{"compound": "the gas-phase reaction Nb(nPr)Cl4 → NbCl4 + nPr", "method": "a collision-limit estimate on ωB97M(2)//PBE0-D3(BJ)", "remark": "not checked against measurements", "upper bound on log10(k∞/s⁻¹) at 200 °C": 2.0, "upper bound on log10(k∞/s⁻¹) at 300 °C": 5.2, "upper bound on log10(k∞/s⁻¹) at 400 °C": 7.4}
{"compound": "gas-phase reaction SiH(OMe)3 → Si(OMe)3 + H", "method": "a collision-limit estimate on ωB97M(2)//PBE0-D3(BJ)", "remark": "not checked against measurements", "upper bound on log10(k∞/s⁻¹) at 200 °C": -28.6, "upper bound on log10(k∞/s⁻¹) at 300 °C": -20.7, "upper bound on log10(k∞/s⁻¹) at 400 °C": -15.2}
{"compound": "gas-phase reaction AuCl(PMe3) → AuCl + PMe3", "method": "a collision-limit estimate on ωB97M(2)//PBE0-D3(BJ)", "remark": "not checked against measurements", "upper bound on log10(k∞/s⁻¹) at 200 °C": -14.9, "upper bound on log10(k∞/s⁻¹) at 300 °C": -9.1, "upper bound on log10(k∞/s⁻¹) at 400 °C": -5.1}
{"compound": "the gas-phase reaction RhCp(CO)(SMe2) → RhCp(CO) + Me2S", "method": "a collision-limit estimate on CCSD(T)//PBE0-D3(BJ)", "remark": "not checked against measurements; a ground state's spin is unsure", "upper bound on log10(k∞/s⁻¹) at 200 °C": -0.6, "upper bound on log10(k∞/s⁻¹) at 300 °C": 2.8, "upper bound on log10(k∞/s⁻¹) at 400 °C": 5.3}
{"compound": "the gas-phase reaction GaCl2(hmds) → GaCl2 + hmds", "system": "hmds: bis(trimethylsilyl)amido", "method": "a collision-limit estimate on r2SCAN-D4//PBE0-D3(BJ)", "remark": "not checked against measurements", "upper bound on log10(k∞/s⁻¹) at 200 °C": -18.7, "upper bound on log10(k∞/s⁻¹) at 300 °C": -11.8, "upper bound on log10(k∞/s⁻¹) at 400 °C": -7.0}
{"compound": "gas-phase reaction YCl3(NHMe2) → YCl3 + HNMe2", "method": "a collision-limit estimate on PBE0-D3(BJ)", "remark": "not checked against measurements", "upper bound on log10(k∞/s⁻¹) at 200 °C": 0.5, "upper bound on log10(k∞/s⁻¹) at 300 °C": 3.6, "upper bound on log10(k∞/s⁻¹) at 400 °C": 5.7}
{"compound": "gas-phase reaction SnMe3(OSiH3) → SnMe3 + OSiH3", "method": "a collision-limit estimate on PBE0-D3(BJ)", "remark": "not checked against measurements", "upper bound on log10(k∞/s⁻¹) at 200 °C": -27.2, "upper bound on log10(k∞/s⁻¹) at 300 °C": -19.3, "upper bound on log10(k∞/s⁻¹) at 400 °C": -13.7}
{"compound": "the gas-phase reaction AlCl(OH)2 → AlCl(OH) + OH", "method": "a collision-limit estimate on ωB97M-V//PBE0-D3(BJ)", "remark": "not checked against measurements", "upper bound on log10(k∞/s⁻¹) at 200 °C": -41.2, "upper bound on log10(k∞/s⁻¹) at 300 °C": -30.9, "upper bound on log10(k∞/s⁻¹) at 400 °C": -23.6}
{"compound": "the gas-phase reaction [Bi(OEt)3]2 → 2 Bi(OEt)3", "method": "a collision-limit estimate on PBE0-D3(BJ)", "remark": "not checked against measurements", "upper bound on log10(k∞/s⁻¹) at 200 °C": 11.5}
{"compound": "the gas-phase reaction CoH(CO)4 → CoH(CO)3 + CO", "method": "a collision-limit estimate on ωB97M(2)//PBE0-D3(BJ)", "remark": "not checked against measurements", "upper bound on log10(k∞/s⁻¹) at 200 °C": -4.1, "upper bound on log10(k∞/s⁻¹) at 300 °C": -0.2, "upper bound on log10(k∞/s⁻¹) at 400 °C": 2.6}
{"compound": "gas-phase reaction Pt(guan)2 → Pt(guan) + guan", "system": "guan: N,N'-diisopropyl-2-dimethylamidoguanidinato", "method": "a collision-limit estimate on r2SCAN-D4//PBE0-D3(BJ)", "remark": "not checked against measurements", "upper bound on log10(k∞/s⁻¹) at 200 °C": -25.7, "upper bound on log10(k∞/s⁻¹) at 300 °C": -17.3, "upper bound on log10(k∞/s⁻¹) at 400 °C": -11.4}
{"compound": "gas-phase reaction GaHI2 → GaHI + I", "method": "a collision-limit estimate on ωB97M(2)//PBE0-D3(BJ)", "remark": "not checked against measurements", "upper bound on log10(k∞/s⁻¹) at 200 °C": -16.1, "upper bound on log10(k∞/s⁻¹) at 300 °C": -10.4, "upper bound on log10(k∞/s⁻¹) at 400 °C": -6.3}
{"compound": "gas-phase reaction YI3 → YI2 + I", "method": "a collision-limit estimate on CCSD(T)//PBE0-D3(BJ)", "remark": "not checked against measurements", "upper bound on log10(k∞/s⁻¹) at 200 °C": -24.4, "upper bound on log10(k∞/s⁻¹) at 300 °C": -17.2, "upper bound on log10(k∞/s⁻¹) at 400 °C": -12.1}
{"compound": "gas-phase reaction SnH3(NEtMe) → SnH2(NEtMe) + H", "method": "a collision-limit estimate on ωB97M-V//PBE0-D3(BJ)", "remark": "not checked against measurements", "upper bound on log10(k∞/s⁻¹) at 200 °C": -16.3, "upper bound on log10(k∞/s⁻¹) at 300 °C": -10.5, "upper bound on log10(k∞/s⁻¹) at 400 °C": -6.4}
{"compound": "gas-phase reaction Al(OH)2 → Al(OH) + OH", "method": "a collision-limit estimate on ωB97M(2)//PBE0-D3(BJ)", "remark": "not checked against measurements", "upper bound on log10(k∞/s⁻¹) at 200 °C": -18.6, "upper bound on log10(k∞/s⁻¹) at 300 °C": -12.4, "upper bound on log10(k∞/s⁻¹) at 400 °C": -8.1}
{"compound": "gas-phase reaction SeMe(OiPr) → SeMe + OiPr", "method": "a collision-limit estimate on ωB97M(2)//PBE0-D3(BJ)", "remark": "not checked against measurements", "upper bound on log10(k∞/s⁻¹) at 200 °C": -7.5, "upper bound on log10(k∞/s⁻¹) at 300 °C": -2.9, "upper bound on log10(k∞/s⁻¹) at 400 °C": 0.3}
{"compound": "gas-phase reaction CF3 → CF2 + F", "method": "a collision-limit estimate on PBE0-D3(BJ)", "remark": "not checked against measurements", "upper bound on log10(k∞/s⁻¹) at 200 °C": -24.5, "upper bound on log10(k∞/s⁻¹) at 300 °C": -17.2, "upper bound on log10(k∞/s⁻¹) at 400 °C": -12.2}
{"compound": "the gas-phase reaction [Be(OEt)2]2 → 2 Be(OEt)2", "method": "a collision-limit estimate on r2SCAN-D4//PBE0-D3(BJ)", "remark": "not checked against measurements", "upper bound on log10(k∞/s⁻¹) at 200 °C": -5.2, "upper bound on log10(k∞/s⁻¹) at 300 °C": -0.6, "upper bound on log10(k∞/s⁻¹) at 400 °C": 2.5}
{"compound": "gas-phase reaction ZnMe2 → ZnMe + Me", "method": "a collision-limit estimate on ωB97M-V//PBE0-D3(BJ)", "remark": "not checked against measurements", "upper bound on log10(k∞/s⁻¹) at 200 °C": -16.6, "upper bound on log10(k∞/s⁻¹) at 300 °C": -10.6, "upper bound on log10(k∞/s⁻¹) at 400 °C": -6.4}
{"compound": "gas-phase reaction Hf(SiMe3)(OMe)3 → Hf(OMe)3 + SiMe3", "method": "a collision-limit estimate on ωB97M-V//PBE0-D3(BJ)", "remark": "not checked against measurements", "upper bound on log10(k∞/s⁻¹) at 200 °C": -9.4, "upper bound on log10(k∞/s⁻¹) at 300 °C": -4.1, "upper bound on log10(k∞/s⁻¹) at 400 °C": -0.5}
{"compound": "gas-phase reaction Ta(NEtMe)5 → Ta(NEtMe)4 + NEtMe", "method": "a collision-limit estimate on r2SCAN-D4//PBE0-D3(BJ)", "remark": "not checked against measurements", "upper bound on log10(k∞/s⁻¹) at 200 °C": -7.1, "upper bound on log10(k∞/s⁻¹) at 300 °C": -2.1, "upper bound on log10(k∞/s⁻¹) at 400 °C": 1.4}
{"compound": "gas-phase reaction CoCl(CO)4 → Co(CO)4 + Cl", "method": "a collision-limit estimate on CCSD(T)//PBE0-D3(BJ)", "remark": "not checked against measurements; a ground state's spin is unsure; a large T1 diagnostic", "upper bound on log10(k∞/s⁻¹) at 200 °C": -10.0, "upper bound on log10(k∞/s⁻¹) at 300 °C": -5.2, "upper bound on log10(k∞/s⁻¹) at 400 °C": -1.9}
{"compound": "the gas-phase reaction NI2 → NI + I", "method": "a collision-limit estimate on PBE0-D3(BJ)", "remark": "not checked against measurements", "upper bound on log10(k∞/s⁻¹) at 200 °C": 1.5, "upper bound on log10(k∞/s⁻¹) at 300 °C": 4.0, "upper bound on log10(k∞/s⁻¹) at 400 °C": 5.7}
{"compound": "the gas-phase reaction YCp2(vinyl) → YCp2 + vinyl", "method": "a collision-limit estimate on CCSD(T)//PBE0-D3(BJ)", "remark": "not checked against measurements; the program warned about an electronic state", "upper bound on log10(k∞/s⁻¹) at 200 °C": -19.2, "upper bound on log10(k∞/s⁻¹) at 300 °C": -12.5, "upper bound on log10(k∞/s⁻¹) at 400 °C": -7.9}